Computed values

DFT-r2SCAN gives Ti5Mg (P-6m2, #187) a Ti–Ti nearest-neighbor distance of 2.80 angstrom and a Mg–Mg nearest-neighbor distance of 2.96 angstrom.